DFT results

| Crystal | System | Theory | Remark | Log10 of the uptake rate on Mo(110) over that on fluorinated Si3N4 (150 °C) | Log10 of the uptake rate on Mo(110) over that on fluorinated Si3N4 (250 °C) | Log10 of the uptake rate on Mo(110) over that on fluorinated Si3N4 (350 °C) |
|---|---|---|---|---|---|---|
| bare Mo(110) versus amorphous Si3N4 with 4.3 F and 4.3 NH per nm² | initial uptake of Mo(CO)6 with no inhibitor, precursor gas at 10 Pa | transition-state theory on rev-vdW-DF2//r2SCAN+rVV10 (no better than guessing on published processes) | this method missed its lab check on sticking probabilities; first steps on ideal surfaces, not a film's selectivity; one patch of a glass that a learned potential made; the slab has a lower form; this approach missed its lab check on selectivity; uptake on Mo(110) may be too high | 15.4 | 13.2 | 11.7 |